With HSE06, we obtain for F$_{6}$GaLiPd (space group No. 163) a calculated smallest direct band-gap energy E$_{g}$,dir of 4.39 eV.
Calculations on BrK$_{2}$ORb (space group No. 123) with r2SCAN+rVV10 yield a valence-band separation E$_{v1}$ − E$_{v2}$ of 0.08 eV.
Calculations on CsLiS (space group No. 129) with r2SCAN with spin–orbit coupling yield a valence-band spin splitting Δ$_{v}$ of 0.00 meV, a linear-in-k valence-band spin-splitting parameter of 0.00 eV Å, a SOC-induced conduction-band spin splitting of 0.00 meV and a conduction-band spin-splitting constant α of 0.00 eV Å.
With r2SCAN, we obtain for CaCu$_{4}$Y$_{3}$ (space group No. 166) a modulus of elasticity in shear of 32.6 GPa, a Young's modulus of 83.9 GPa, a Poisson's ratio of 0.29, a ρ of 5.56 g/cm^3, an inverse volume compressibility of 65.7 GPa and a universal anisotropy factor A$_{U}$ of 0.00.
Calculations on Ge$_{6}$Ta$_{5}$V$_{5}$ (space group No. 38) with r2SCAN yield a number of electrons in occupied 4p states per Ge atom of 3.0 and a barycentre of the filled part of the Ge 4p band referenced to the Fermi energy of -4.04 eV.
Calculations on Cl$_{6}$MgNaSb (space group No. 163) with r2SCAN with spin–orbit coupling yield a valence-band spin splitting Δ$_{v}$ of 0.00 meV, a linear-in-k valence-band spin-splitting parameter of 0.00 eV Å, a SOC-induced conduction-band spin splitting of 0.00 meV and a conduction-band spin-splitting constant α of 0.00 eV Å.
With r2SCAN, we obtain for AuRa$_{4}$ (space group No. 221) a volume of 61.9 Å³ per atom.
Calculations on As$_{4}$Ca$_{3}$Co$_{3}$O$_{16}$ (space group No. 14) with r2SCAN+U yield an electron density-of-states effective mass of 2.0 m0, an effective density of states for electrons at T = 300 K of 7e+19 per cm³, an energy of the next same-spin conduction band above the lowest conduction band of 0.00 eV, a density of states effective mass of holes of 14 m0, a N$_{V}$ (300 K) of 1.3e+21 per cm³ and a ΔE to next VB (same spin) of 0.00 eV.